First-principles data

Compound & Symmetry & Functional & Result \\
\hline
Sc3Fe8Zn & R3m & DFT (r2SCAN) & average Bader volume per Sc atom 10.9 Å³; average Bader volume per Fe atom 15.3 Å³; average Bader volume per Zn atom 15.8 Å³ \\
Mg$_2$Pt$_9$Zr & P4/mmm & DFT (r2SCAN) & reflectance dip wavelength 720 nm; dip reflectivity R$_{dip}$ 53 % \\
Ta4Nb5Pd & P4/mmm & DFT (r2SCAN) & average Bader volume per Ta atom 18.5 Å³; average Bader volume per Nb atom 16.7 Å³; average Bader volume per Pd atom 19.8 Å³ \\
Sc$_2$Te & I4/mmm & DFT (r2SCAN) & total DOS at the Fermi energy calculated with SOC 0.54 per eV per atom \\